First-principles data

carborundum (SiC) (space group Imm2) ((100) biaxial strain, ε = +1.6%) was studied in GW (G₀W₀@r2SCAN), where its calculated smallest direct gap equals 2.510 eV. In the lab, unstrained SiC (cubic, F-43m) shows a smallest direct gap of 6.0 eV (300 K).

Within DFT-r2SCAN, In₂AlN₃ (space group P3̄m1) (-2.4% (0001) biaxial strain, out-of-plane dimension fixed) is found to have a calculated smallest direct gap of 1.937 eV.

Within DFT-HSE06, ordered Sc₀.₅In₀.₂₅Al₀.₂₅N (space group R3̄m) (uniaxially strained by +2% along [0001]) is found to have a calculated smallest direct gap of 3.301 eV.

Within DD-RSH-CAM, Na₂Bi₂O₂SSe (space group P4mm) (uniaxially strained by +1.5% along [001]) is found to have a calculated smallest direct gap of 2.390 eV.